First-principles data

aqueous cleavage of the Si-O bond of Si(OH)3-OB(OH)2 (a cluster model of borosilicate glass) by HO2⁻ (keeping its O-O bond), 3 additional explicit water molecules, 1 M etchant, associative mechanism
functional: ωB97M-V/SMD//B3LYP-D4
remark: this method missed its lab check
ΔG‡(25 °C, largest rise from reactants or any earlier minimum): 51.3 kJ mol⁻¹
log10 k (Eyring, per bond, k in s⁻¹, 25 °C, 1 M etchant): 3.8
log_10 of the per-bond second-order Eyring rate constant (M⁻¹ s⁻¹) at 25 °C in the dilute limit: 7.3

amorphous InGaZnO_x (In/Ga/Zn molar ratio 2/1/1), O atom (bonded to 1 In, 2 Ga and 1 Zn; 3.10 Å from the defect) at an O vacancy with one H 2.1 Å away (charge -1; as H on metal; the missing O was bonded to 2 Ga and 1 Zn; the metals nearest to the vacant site are Ga at 1.6 Å, Zn at 1.9 Å, Ga at 1.9 Å, Ga at 2.7 Å and Zn at 3.4 Å)
functional: LAK on r²SCAN geometries
remark: such values missed their lab check; a learned potential made the glass; it may ionize in a larger cell; metals trap two of the electrons, and in HSE06 such forms are almost never as stable as charge +1
nuclear quadrupole coupling constant C_Q of ¹⁷O: -1.51 MHz

shorted capacitor of tetragonal (P42/nmc) HfO2 (100) between O-ended RuO2(100) electrodes, 8 cation planes thick, clamped to the polar phase's lattice, pseudocubic indices, fourfold axis in the plane along the polar phase's long axis, rutile RuO2 strained to fit the film, abrupt single-domain model
functional: RPBE on r²SCAN+rVV10 geometries
remark: not checked against measurements; the film's middle turned polar; an electrode reconstructed; an energy is sensitive to spin; an electrode reconstructed in the reference capacitor
change in the capacitor's total energy on going from the polar film to this phase: -39 meV per formula unit

ScAl7N8 [Cm], Mn substituting for Sc (Mn_Sc), chemically ordered alloy, growth conditions giving the lowest formation energy, Δμ(Mn) = -0.43 eV, Δμ(Sc) = -3.33 eV with respect to elemental Mn and Sc
functional: r²SCAN with HSE06 band edges
remark: the host itself is unstable; the chemical potentials are unsure; the defect may not keep this charge in a larger cell; an unsure finite-size correction; not checked against measurements
ΔEf(q = +3) with the Fermi energy at the VBM: -2.61 eV

GaP (F-43m) with O on 6.25% of the P sites (1.5×10²¹ cm⁻³), periodic array of neutral dopants, at the undoped r2SCAN lattice, no spin-orbit coupling
functional: TASK on r²SCAN geometries
remark: not checked against measurements
calculated ⟨E⟩ − Ev of the majority-spin impurity band in the bandgap: 1.60 eV
calculated lower edge of the majority-spin in-gap impurity band relative to the VBM: 1.05 eV
calculated top of the spin-up (majority) in-gap impurity band, referenced to the valence band top: 1.77 eV
proportion of majority-spin in-gap impurity band states occupied by electrons: 91 %
O contribution to the majority-spin impurity band in the band gap: 9 %
percentage of the dopant-induced majority-spin band in the gap residing on the atoms next to oxygen: 39 %

SiF2(CH3)2/Pt(111)
functional: detailed balance with unit sticking on r²SCAN+rVV10//rev-vdW-DF2
remark: the same calculation in rev-vdW-DF2 missed its lab check on binding energies
log10 k_des(200 °C) in s⁻¹: 10.3
log10 k_des(300 °C) in s⁻¹: 11.1
log10 k_des(400 °C) in s⁻¹: 11.7

Al(CH3)3I* + ZrI3* → Al(CH3)2I* + Zr(CH3)I3* on the Al-terminated D023 ZrAl3(110) surface
functional: harmonic transition-state theory on rev-vdW-DF2
remark: this method missed its lab check on barriers; the saddle is only one stage's, and another may be higher; the barrier may be too low, as DFT didn't follow the whole path; DFT didn't follow the whole path
log10 kb (s⁻¹ per site, unit coverages) at 300 °C: 4.2

amorphous InGaZnO_x (In/Ga/Zn molar ratio 1/4/1), O atom (bonded to 3 Ga; 3.69 Å from the defect) at interstitial H (charge +1; as a hydroxyl; nearest metals Ga at 2.3 Å, In at 2.8 Å, Ga at 3.0 Å, Zn at 3.1 Å and Ga at 3.2 Å)
functional: HSE06 on r²SCAN geometries
remark: such values missed their lab check; a learned potential made the glass; includes a lasting rearrangement of the glass
nuclear quadrupole coupling constant C_Q of ¹⁷O: 6.63 MHz

clean monoclinic HfO2(-111) surface, recoil ejection of O from the surface, O on top of the slab, bound to the surface by 2 O-Hf bonds, kicked 50° off the outward normal along a random unobstructed azimuth, 1.31 nm² lateral cell, 0 K
functional: r²SCAN molecular dynamics
remark: not checked against measurements
estimated outward kinetic energy of the ejected O atom after a recoil of 16.11 eV: 0.01 eV
estimated outward kinetic energy of the ejected O atom after a recoil of 17 eV: 0.35 eV
estimated outward kinetic energy of the ejected O atom after a recoil of 18.68 eV: 0.94 eV
estimated outward kinetic energy of the ejected O atom after a recoil of 21.92 eV: 2.38 eV

Janus monolayer SiGeSe2 of SnS type with Si–Se in the top sublayer and Ge–Se in the bottom sublayer, structure relaxed starting from a polar configuration
functional: r²SCAN+rVV10
remark: not checked against measurements; another form is lower than the polar one
unit-cell length along the armchair direction: 4.766 Å
lattice constant along the zigzag direction: 3.638 Å
distance between the top and bottom atomic planes: 2.58 Å
ferroelectric displacement of the metal atoms in the armchair direction: 0.682 Å
out-of-plane electrostatic potential difference Δφ, vacuum above minus below: -0.505 V

Al4Sb3As [P-43m], Re substituting for Al (Re_Al), chemically ordered alloy, elemental reservoirs (Δμi = 0 for all species)
functional: rev-vdW-DF2 with HSE06 band edges
remark: not checked against measurements
formation energy (EF = Eg/2): 3.92 eV
thermodynamically stable charge state at EF = E_VBM + Eg/2: 0.00 e

α-cristobalite SiO2(101) surface with 4.9 single silanol groups per nm², gain peak (mostly the antisymmetric deformation of CH3 bonded to Hf) in the infrared difference spectrum (after less before, reacting groups only, field normal to the surface, 20 cm-1 line width) of the step O-H* + HfCp2Me2 → O-Hf(C5H5)2Me* + CH4, 1.6 nm² supercell
functional: r²SCAN+rVV10
remark: not checked against measurements; the product may have lower forms
per-cell gain in infrared absorption intensity, given as that of one equally tall line: 3.0 km/mol